When a pseudomorphic Os overlayer on Ir(110) (1 monolayer) is calculated with r2SCAN+rVV10, the work function is 4.76 eV, the shortest distance from the first layer to substrate Ir is 2.58 Å, the Bader charge per atom of the first layer is 0.16 e, the magnitude of the top layer's Hirshfeld spin moment per atom is 0.45 μB and the top layer's d-band centre relative to the Fermi level is -1.84 eV.

We ran r2SCAN+SOC on B33 HfNi (r2SCAN structure, axes a < c < b) and found that its mean Fermi velocity is 4.14 ×10⁵ m/s.

We ran HSE06-D3//r2SCAN+rVV10 on adsorbed ZrCl4 on bare amorphous InGaZnO4 (coverage 0.86 per nm², intact) (remark: not checked against measurements; one small patch, and a learned potential made the glass) and found that its adsorption energy (negative if bound) is -3.85 eV.

When the ZnCl2 adsorbate on Ni(111) is calculated with r2SCAN+rVV10//rev-vdW-DF2 (remark: the same calculation in rev-vdW-DF2 missed its lab check on binding energies; some starts fell apart, so it may be short-lived), the harmonic free energy of adsorption at 10 Pa (200 °C) is -0.93 eV, the harmonic free energy of adsorption at 10 Pa (300 °C) is -0.70 eV and the harmonic free energy of adsorption at 10 Pa (400 °C) is -0.47 eV.

We ran r2SCAN+rVV10 on the etch step (*N)2SiF2 + MeOH(g) → (*N)SiF2(OCH3) + *NH (MeOH breaking the Si-N back bond; once the site has reacted with 1 HF; the site also has a dative bond to *NH2) on β-Si3N4(0001) with NH2 and NH coverages of 6.0 and 6.0 nm⁻² (1.50 nm² cell) (remark: other bonds change too) and found that its zero-point correction to the reaction energy (from the separated reactants to the product) is 0.04 eV.

When the gas-phase reaction Mo(cyclo[CH2CHCHCHCHCHCH])(CO)2 + SiH3OH → MoH(cyclo[CH2CHCHCHCHCHCH])(OSiH3)(CO)2 (second reactant: a molecular model of a lone silanol, in its smallest model; surface modeled: silica) is calculated with transition-state theory with Eckart tunneling on ωB97M-V//ωB97X-D3(BJ) (remark: not checked against measurements), the log10 of the reaction probability per collision (100 °C, high-pressure limit) is -6.6, the log10 of the reaction probability per collision (200 °C, high-pressure limit) is -6.5, the log10 of the reaction probability per collision (300 °C, high-pressure limit) is -6.4 and the log10 of the reaction probability per collision (400 °C, high-pressure limit) is -6.3.

When bis(dimethylamino)dimethylsilane adsorbed on NH2/NH3-terminated AlN(0001), with NH2 on 3/4 and NH3 on 1/4 of the topmost Al atoms (1.00 nm² cell, gas at 10 Pa) is calculated with transition-state theory on r2SCAN+rVV10 (remark: not checked against measurements; the polar slab has an unscreened field), the log10 of the equilibrium fractional coverage by the intact molecule, ignoring reactions (250 °C) is -8.6.

When HfCl4 adsorbed on bare β-Ga2O3(010) (coverage 0.73 per nm², intact) is calculated with RPA@PBEsol//r2SCAN+rVV10 (remark: not checked against measurements; the surface is metastable, as it has a lower form; at best metastable, as a reacted form is lower in r2SCAN+rVV10; a bond of the surface opens), the adsorption energy (negative if bound) is -3.59 eV.